First-principles data

[DFT (LDA)] CdZnS₂ (P4̄m2): ΔE relative to P3m1 = -19.23 meV/atom
[revPBE] TiTa (Pm3̄m) (remark: doubtful: it includes the strain energy of another functional's geometry): ΔE relative to P3m1 = -23.95 meV/atom
[revPBE] 2H-SiGe (remark: doubtful: it includes the strain energy of another functional's geometry): ΔE relative to P3m1 = 8.95 meV/atom
[DFT (LDA)] 4H-SiC: ΔE relative to P3m1 = 0.03 meV/atom